Relaxed structures from a DFT study of PH3 adsorbed on AlN(10-10), with one F on each top Al and one H on each top N

They can include metastable forms and reference structures, such as a clean host or a free molecule. Learned potentials proposed many of the starting structures, and made any amorphous part.

A slab (Al48F12H15N48P), relaxed in r2SCAN+rVV10 with the first 60 atoms held:
124
Lattice="10.556 0 0 -4.6852 8.7729 0 0 0 29" pbc="T T F"
F 1.662 0.183 5
F 4.399 1.645 5
F 7.137 3.107 5
F -0.681 4.57 5
F 2.057 6.031 5
F 4.794 7.494 5
H 8.136 1.237 5.637
H 0.318 2.699 5.636
H 3.056 4.161 5.636
H 5.794 5.623 5.637
H -2.025 7.085 5.637
H 0.713 8.548 5.637
Al 1.38 0.71 6.552
N 8.307 0.917 6.597
Al 4.118 2.172 6.552
N 0.489 2.379 6.597
Al 6.856 3.635 6.552
N 3.227 3.841 6.597
Al -0.963 5.097 6.552
N 5.964 5.304 6.597
Al 1.775 6.559 6.552
N -1.854 6.766 6.597
Al 4.513 8.021 6.552
N 0.884 8.228 6.597
Al 6.636 0.751 7.45
Al -1.182 2.213 7.45
Al 1.556 3.675 7.45
Al 4.294 5.137 7.45
Al -3.524 6.599 7.45
Al -0.787 8.061 7.45
N 3.015 0.944 7.467
N 5.753 2.406 7.467
N -2.066 3.868 7.467
N 0.672 5.33 7.467
N 3.41 6.792 7.467
N -4.408 8.254 7.467
Al 0 0 9.25
N 6.924 0.213 9.236
Al 2.738 1.462 9.25
N -0.894 1.675 9.236
Al 5.476 2.924 9.25
N 1.843 3.137 9.236
Al -2.342 4.386 9.25
N 4.581 4.599 9.236
Al 0.395 5.848 9.25
N -3.237 6.062 9.236
Al 3.133 7.311 9.25
N -0.499 7.524 9.236
Al 5.278 0.001 10.14
Al 8.015 1.463 10.14
Al 0.197 2.925 10.14
Al 2.935 4.387 10.14
Al 5.673 5.849 10.14
Al -2.146 7.311 10.14
N 1.646 0.213 10.15
N 4.383 1.675 10.15
N 7.121 3.137 10.151
N -0.697 4.6 10.151
N 2.041 6.062 10.15
N 4.779 7.524 10.15
Al 1.369 0.732 11.94
N 8.293 0.944 11.93
Al 4.106 2.194 11.94
N 0.474 2.406 11.93
Al 6.844 3.656 11.94
N 3.212 3.868 11.929
Al -0.974 5.118 11.94
N 5.95 5.33 11.93
Al 1.763 6.58 11.939
N -1.868 6.792 11.93
Al 4.501 8.042 11.94
N 0.869 8.255 11.929
Al 6.647 0.731 12.829
N 3.015 0.945 12.844
Al -1.171 2.192 12.831
N 5.752 2.406 12.843
Al 1.567 3.655 12.829
N -2.065 3.867 12.843
Al 4.303 5.118 12.829
N 0.672 5.33 12.843
Al -3.514 6.58 12.829
N 3.408 6.792 12.843
Al -0.777 8.043 12.829
N -4.408 8.255 12.839
Al -0.008 0.016 14.625
N 6.923 0.213 14.614
Al 2.727 1.482 14.631
N -0.893 1.672 14.616
Al 5.464 2.945 14.627
N 1.843 3.137 14.614
Al -2.353 4.406 14.626
N 4.58 4.599 14.612
Al 0.384 5.869 14.626
N -3.236 6.059 14.614
Al 3.121 7.331 14.628
N -0.499 7.524 14.611
N 1.662 0.186 15.473
Al 8.026 1.442 15.528
N 4.398 1.65 15.482
Al 0.208 2.906 15.526
N 7.135 3.112 15.478
Al 2.946 4.367 15.525
N -0.684 4.574 15.476
Al 5.683 5.831 15.524
N 2.053 6.035 15.481
Al -2.135 7.291 15.527
N 4.79 7.494 15.466
Al 0.602 8.754 15.526
H 1.458 0.459 16.444
H 4.227 1.97 16.442
H 6.964 3.429 16.439
H -0.852 4.894 16.436
H 1.882 6.356 16.441
H 4.677 7.814 16.438
F 8.283 0.947 17.096
F 0.479 2.421 17.095
F 3.226 3.849 17.082
F 5.952 5.294 17.08
F -1.827 6.756 17.075
F 0.881 8.233 17.082
P 6.047 8.169 18.753
H 4.798 7.822 19.322
H -3.757 7.271 19.545
H 0.37 0.524 19.585

A slab (Al48F12H15N48P), relaxed in r2SCAN+rVV10 with the first 60 atoms held:
124
Lattice="10.556 0 0 -4.6852 8.7729 0 0 0 29" pbc="T T F"
F 1.662 0.183 5
F 4.399 1.645 5
F 7.137 3.107 5
F -0.681 4.57 5
F 2.057 6.031 5
F 4.794 7.494 5
H 8.136 1.237 5.637
H 0.318 2.699 5.636
H 3.056 4.161 5.636
H 5.794 5.623 5.637
H -2.025 7.085 5.637
H 0.713 8.548 5.637
Al 1.38 0.71 6.552
N 8.307 0.917 6.597
Al 4.118 2.172 6.552
N 0.489 2.379 6.597
Al 6.856 3.635 6.552
N 3.227 3.841 6.597
Al -0.963 5.097 6.552
N 5.964 5.304 6.597
Al 1.775 6.559 6.552
N -1.854 6.766 6.597
Al 4.513 8.021 6.552
N 0.884 8.228 6.597
Al 6.636 0.751 7.45
Al -1.182 2.213 7.45
Al 1.556 3.675 7.45
Al 4.294 5.137 7.45
Al -3.524 6.599 7.45
Al -0.787 8.061 7.45
N 3.015 0.944 7.467
N 5.753 2.406 7.467
N -2.066 3.868 7.467
N 0.672 5.33 7.467
N 3.41 6.792 7.467
N -4.408 8.254 7.467
Al 0 0 9.25
N 6.924 0.213 9.236
Al 2.738 1.462 9.25
N -0.894 1.675 9.236
Al 5.476 2.924 9.25
N 1.843 3.137 9.236
Al -2.342 4.386 9.25
N 4.581 4.599 9.236
Al 0.395 5.848 9.25
N -3.237 6.062 9.236
Al 3.133 7.311 9.25
N -0.499 7.524 9.236
Al 5.278 0.001 10.14
Al 8.015 1.463 10.14
Al 0.197 2.925 10.14
Al 2.935 4.387 10.14
Al 5.673 5.849 10.14
Al -2.146 7.311 10.14
N 1.646 0.213 10.15
N 4.383 1.675 10.15
N 7.121 3.137 10.151
N -0.697 4.6 10.151
N 2.041 6.062 10.15
N 4.779 7.524 10.15
Al 1.368 0.732 11.939
N 8.293 0.944 11.929
Al 4.106 2.193 11.939
N 0.474 2.406 11.929
Al 6.845 3.656 11.94
N 3.212 3.868 11.93
Al -0.974 5.119 11.94
N 5.95 5.33 11.93
Al 1.764 6.58 11.939
N -1.868 6.792 11.929
Al 4.502 8.042 11.939
N 0.87 8.254 11.929
Al 6.647 0.732 12.828
N 3.013 0.944 12.842
Al -1.172 2.194 12.828
N 5.753 2.406 12.839
Al 1.566 3.655 12.829
N -2.065 3.869 12.844
Al 4.305 5.116 12.831
N 0.672 5.33 12.842
Al -3.513 6.579 12.829
N 3.411 6.791 12.841
Al -0.777 8.043 12.828
N -4.408 8.254 12.842
Al -0.011 0.021 14.625
N 6.925 0.211 14.611
Al 2.726 1.482 14.628
N -0.894 1.675 14.611
Al 5.467 2.94 14.625
N 1.843 3.137 14.613
Al -2.353 4.406 14.63
N 4.583 4.597 14.618
Al 0.384 5.869 14.626
N -3.236 6.062 14.613
Al 3.122 7.33 14.624
N -0.5 7.523 14.611
N 1.658 0.186 15.479
Al 8.026 1.442 15.524
N 4.395 1.645 15.466
Al 0.208 2.905 15.525
N 7.138 3.11 15.471
Al 2.945 4.367 15.527
N -0.682 4.574 15.481
Al 5.685 5.831 15.526
N 2.055 6.036 15.475
Al -2.134 7.292 15.525
N 4.791 7.498 15.474
Al 0.604 8.755 15.522
H 1.487 0.507 16.439
H 4.286 1.962 16.438
H 6.934 3.382 16.442
H -0.852 4.895 16.441
H 1.885 6.353 16.436
H 4.622 7.817 16.435
F 8.324 0.906 17.074
F 0.484 2.381 17.081
F 3.19 3.875 17.098
F 5.961 5.355 17.096
F -1.85 6.773 17.081
F 0.881 8.222 17.078
P 5.643 2.413 18.759
H 4.699 1.562 19.383
H 5.322 3.547 19.539
H 6.725 1.986 19.563

A slab (Al48F12H15N48P), relaxed in r2SCAN+rVV10 with the first 60 atoms held:
124
Lattice="10.556 0 0 -4.6852 8.7729 0 0 0 29" pbc="T T F"
F 1.662 0.183 5
F 4.399 1.645 5
F 7.137 3.107 5
F -0.681 4.57 5
F 2.057 6.031 5
F 4.794 7.494 5
H 8.136 1.237 5.637
H 0.318 2.699 5.636
H 3.056 4.161 5.636
H 5.794 5.623 5.637
H -2.025 7.085 5.637
H 0.713 8.548 5.637
Al 1.38 0.71 6.552
N 8.307 0.917 6.597
Al 4.118 2.172 6.552
N 0.489 2.379 6.597
Al 6.856 3.635 6.552
N 3.227 3.841 6.597
Al -0.963 5.097 6.552
N 5.964 5.304 6.597
Al 1.775 6.559 6.552
N -1.854 6.766 6.597
Al 4.513 8.021 6.552
N 0.884 8.228 6.597
Al 6.636 0.751 7.45
Al -1.182 2.213 7.45
Al 1.556 3.675 7.45
Al 4.294 5.137 7.45
Al -3.524 6.599 7.45
Al -0.787 8.061 7.45
N 3.015 0.944 7.467
N 5.753 2.406 7.467
N -2.066 3.868 7.467
N 0.672 5.33 7.467
N 3.41 6.792 7.467
N -4.408 8.254 7.467
Al 0 0 9.25
N 6.924 0.213 9.236
Al 2.738 1.462 9.25
N -0.894 1.675 9.236
Al 5.476 2.924 9.25
N 1.843 3.137 9.236
Al -2.342 4.386 9.25
N 4.581 4.599 9.236
Al 0.395 5.848 9.25
N -3.237 6.062 9.236
Al 3.133 7.311 9.25
N -0.499 7.524 9.236
Al 5.278 0.001 10.14
Al 8.015 1.463 10.14
Al 0.197 2.925 10.14
Al 2.935 4.387 10.14
Al 5.673 5.849 10.14
Al -2.146 7.311 10.14
N 1.646 0.213 10.15
N 4.383 1.675 10.15
N 7.121 3.137 10.151
N -0.697 4.6 10.151
N 2.041 6.062 10.15
N 4.779 7.524 10.15
Al 1.369 0.731 11.94
N 8.293 0.944 11.93
Al 4.106 2.194 11.939
N 0.475 2.406 11.93
Al 6.844 3.656 11.94
N 3.212 3.869 11.929
Al -0.973 5.119 11.94
N 5.95 5.33 11.93
Al 1.764 6.581 11.94
N -1.868 6.793 11.93
Al 4.502 8.042 11.94
N 0.87 8.255 11.929
Al 6.646 0.732 12.829
N 3.015 0.944 12.842
Al -1.171 2.194 12.829
N 5.75 2.406 12.842
Al 1.566 3.657 12.829
N -2.065 3.869 12.839
Al 4.304 5.118 12.829
N 0.672 5.332 12.845
Al -3.513 6.578 12.831
N 3.41 6.793 12.843
Al -0.776 8.042 12.829
N -4.408 8.253 12.842
Al -0.01 0.02 14.626
N 6.924 0.212 14.612
Al 2.726 1.483 14.626
N -0.894 1.673 14.613
Al 5.462 2.945 14.627
N 1.844 3.138 14.612
Al -2.35 4.403 14.625
N 4.58 4.6 14.614
Al 0.384 5.868 14.632
N -3.235 6.059 14.617
Al 3.122 7.331 14.627
N -0.498 7.524 14.614
N 1.659 0.188 15.475
Al 8.026 1.445 15.523
N 4.395 1.649 15.481
Al 0.207 2.904 15.527
N 7.132 3.108 15.464
Al 2.945 4.367 15.526
N -0.68 4.572 15.474
Al 5.684 5.829 15.528
N 2.056 6.037 15.483
Al -2.134 7.293 15.527
N 4.793 7.498 15.479
Al 0.603 8.754 15.526
H 1.49 0.508 16.435
H 4.224 1.97 16.44
H 7.015 3.425 16.434
H -0.885 4.84 16.446
H 1.885 6.357 16.443
H 4.623 7.816 16.44
F 8.298 0.921 17.082
F 0.515 2.365 17.073
F 3.226 3.846 17.082
F 5.942 5.33 17.096
F -1.862 6.816 17.096
F 0.888 8.238 17.083
P 8.354 3.813 18.739
H 7.136 3.243 19.183
H -1.389 3.034 19.595
H -2.284 4.938 19.591
